Q: What does r2SCAN give for terbium calcium oxyborate (Ca4TbO(BO3)3) (Cm) (remark: signs depend on the cell's orientation)?
A: The SHG coefficient d12 is 1.80 pm/V, the SHG coefficient d32 is 1.17 pm/V, the SHG coefficient d13 is -0.96 pm/V, the SHG coefficient d33 is -0.70 pm/V, the SHG coefficient d11 is -0.59 pm/V and the SHG coefficient d31 is -0.54 pm/V.

Task: estimate the r2SCAN result for δ-bismuth triborate (remark: signs depend on the cell's orientation).
Answer: SHG coefficient d31 2.51 pm/V, SHG coefficient d32 1.91 pm/V and SHG coefficient d33 -1.02 pm/V

Task: estimate the r2SCAN result for BaMgSiO4 (P63) (remark: signs depend on the cell's orientation).
Answer: SHG coefficient d33 1.31 pm/V and SHG coefficient d31 -0.76 pm/V

Task: estimate the r2SCAN result for the zirconium ruthenium telluride ZrRuTe (F-43m) (remark: signs depend on the cell's orientation).
Answer: SHG coefficient d14 -47.9 pm/V

Q: What does r2SCAN give for the bismuth indium selenide BiInSe3 (R3m) (remark: signs depend on the cell's orientation)?
A: The SHG coefficient d33 is 60.6 pm/V, the SHG coefficient d22 is 35.8 pm/V and the SHG coefficient d31 is 22.3 pm/V.

Q: What does r2SCAN give for Mg2GaSbO6 (R3) (remark: signs depend on the cell's orientation)?
A: The SHG coefficient d33 is -2.96 pm/V, the SHG coefficient d22 is 1.18 pm/V, the SHG coefficient d11 is 0.60 pm/V and the SHG coefficient d31 is -0.47 pm/V.

Task: estimate the r2SCAN result for Ca2Ga2SiO6(OH)2 (I-42m) (remark: signs depend on the cell's orientation).
Answer: SHG coefficient d14 -0.80 pm/V

Task: estimate the r2SCAN result for Cu2WSe4 (I-42m) (remark: signs depend on the cell's orientation).
Answer: SHG coefficient d14 46.0 pm/V